Simulation summary

lithium niobate-type zinc metagermanate, Sb_Ge, in the growth regime where the defect forms most readily; r2SCAN with HSE06 band edges; defect formation energy ΔHD,q (q = +1, EF = EV): -2.57 eV; defect formation energy ΔHD,q (q = 0, EF = EV): 1.09 eV
Ca5P8 (space group C2/m), P vacancy, site 4i at 0.45 0 0.34, in the growth that favours it most; r2SCAN with HSE06 band edges; defect formation energy ΔHD,q (q = +3, EF = EV): 0.60 eV; defect formation energy ΔHD,q (q = +2, EF = EV): 0.10 eV; defect formation energy ΔHD,q (q = +1, EF = EV): 0.07 eV; defect formation energy ΔHD,q (q = 0, EF = EV): 1.92 eV; defect formation energy ΔHD,q (q = -1, EF = EV): 4.00 eV
tetragonal RbNaS (space group #129), Ba_Rb, in the growth regime where the defect forms most readily; r2SCAN+rVV10 with HSE06 band edges (remark: further charges may be stable); defect formation energy ΔHD,q (q = +1, EF = EV): -2.12 eV; defect formation energy ΔHD,q (q = 0, EF = EV): 1.27 eV
rhombohedral CdAlSbS (space group #160), V_Al, in the growth regime where the defect forms most readily; r2SCAN+rVV10 with HSE06 band edges (remark: further charges may be stable); defect formation energy ΔHD,q (q = +1, EF = EV): 2.86 eV; defect formation energy ΔHD,q (q = -1, EF = EV): 3.21 eV; defect formation energy ΔHD,q (q = -2, EF = EV): 4.16 eV; defect formation energy ΔHD,q (q = -3, EF = EV): 5.59 eV